Computed values

Ta₂Cu₃ (P4/nmm)
functional: hybrid DFT (HSE06)
theoretical electronic band gap: 0.0 eV

AgCuCl₆ (R3̄)
functional: DFT (r2SCAN)
a-axis lattice constant: 6.162 angstrom
c: 16.30 angstrom
mass per unit volume: 3.570 g/cc
mean distance to the closest neighbouring atom: 2.346 angstrom
d_min(Cl–first shell): 2.329 angstrom
longest Cl bond length in the first coordination shell: 2.470 angstrom

LaCu (P6₃/mmc)
functional: DFT (r2SCAN)
second-order elastic constant C33: 11.13 GPa
second-order elastic constant C44: 7.54 GPa
Hill-averaged Poisson ratio: 0.331
longitudinal wave speed c_L in a polycrystal: 2.218 km s⁻¹
shear sound speed (polycrystalline): 1.114 km s⁻¹
Debye temperature from elastic wave velocities: 125.3 K

CSi₇ (P4̄m2), +1.5% uniaxial deformation along [110]
functional: GFN1-xTB (tight binding)
density of states N(E) averaged over approximately E_F ± 0.2 eV: 0.035 states/eV per atom
E_strained − E_unstrained: 1.363 meV atom⁻¹
stress along the uniaxial loading direction (positive for tension): 1.600 GPa

AlB2-type MnB2 (P6/mmm), +2.25% shear strain between [1-100] and [0001]
functional: PBEsol+DMFT
maximum PM-phase persistent d-shell moment: 1.820 μ_B
largest instantaneous d-electron local moment: 2.499 μ_B

CaNiCl₆ (R3̄)
functional: DFT (PBEsol)
theoretical smallest valence-to-conduction band gap at the same k-point: 0.735 eV

PtS (P42/mmc), -0.75% biaxial strain in the (001) plane
functional: rSCAN
hole effective mass (harmonic mean over directions): 0.422 m_e
E_strained − E_unstrained: 1.224 meV atom⁻¹
mean in-plane stress σ_∥ (positive = tensile): -1.306 GPa

SrPtNi₄ (P6̄m2)
functional: DFT (LDA)
density of states N(E) averaged over approximately E_F ± 0.2 eV: 1.376 states/eV per atom
spin polarization P close to the Fermi level: -19.08 %
highest spin moment of any atom: 0.276 μ_B

NaScS₂ (P6₃/mmc)
functional: hybrid DFT (HSE06)
theoretical smallest valence-to-conduction band gap at the same k-point: 3.480 eV

Mo₃Rh₄Co (Cmm2)
functional: hybrid DFT (HSE06)
density of states N(E) averaged over approximately E_F ± 0.2 eV: 0.770 states/eV per atom

In₃PAs₂ (Imm2)
functional: SevenNet-l3i5 (machine-learned potential)
enthalpy of formation: -0.2 eV atom⁻¹

C₇H₄F₂Se (P2₁/m), pressure: 0.5 GPa
functional: HSE06+D3
mean atomic volume: 13 Å3/atom

F (I4/m), pressure: 4 GPa
functional: r2SCAN+D3(BJ)
a-axis lattice constant: 8.331 angstrom
c: 2.706 angstrom
mass per unit volume: 2.688 g/cc
mean distance to the closest neighbouring atom: 1.416 angstrom
d_min(F–first shell): 1.416 angstrom
longest F bond length in the first coordination shell: 1.416 angstrom
observed: F2 (solid) at ambient pressure: density 1.9 g/cm³

PdRu6Sn4 (P3m1)
functional: PBEsol+DMFT
maximum PM-phase persistent d-shell moment: 0.709 μ_B
largest instantaneous d-electron local moment: 1.698 μ_B
quasi-particle mass in units of the bare band mass: 1.495

Ti₂N₂S (Cmc2₁), -1% uniaxial deformation along [001]
functional: DFT (r2SCAN)
total (electronic + ionic) dielectric constant: 14

Co₃PdNi₂ (Amm2)
functional: hybrid DFT (HSE06)
net magnetization: 1.3 μB per atom

CsMnBiCl6 (P312)
functional: DFT (PBEsol)
second-order elastic constant C44: 6.18 GPa
highest spin moment of any atom: 4.407 μ_B
E_MCA (positive: easy axis, negative: easy plane): 0.020 meV atom⁻¹
magneto-crystalline anisotropy energy (MAE) per volume (positive values favour an easy axis): 0.094 MJ/m³
orbital magnetic moment of the most magnetic element: 0.004 μ_B
Hill-averaged Poisson ratio: 0.343

Nb₂TiWC₄ (P3m1)
functional: DFT (r2SCAN)
mass per unit volume: 7.592 g/cc
mean distance to the closest neighbouring atom: 2.069 angstrom
a-axis lattice constant: 3.606 angstrom
c: 9.041 angstrom
average distance from the W site to its 4 nearest neighbors: 2.096 angstrom

GeNbF6 (Fm-3m)
functional: PET-MAD-S 1.6 (machine-learned potential)
B_0: 62 GPa

HfZrSnO6 (I4mm)
functional: optB88-vdW
theoretical smallest valence-to-conduction band gap at the same k-point: 1.780 eV

Zr₂V₂C₃N (R3̄m)
functional: SCAN+rVV10
density of states N(E) averaged over approximately E_F ± 0.2 eV: 0.510 states/eV per atom

FeCoB₂ (P2₁/m), ordering with P21/m symmetry, 40% of pairs unlike
functional: DFT (r2SCAN)
net magnetization: 0.3 μB per atom

YPd₅Ge₂ (Immm)
functional: PET-OMat-S (machine-learned potential)
B_0: 131 GPa

CoPtAl₂ (R3)
functional: SevenNet-l3i5 (machine-learned potential)
B_0: 174 GPa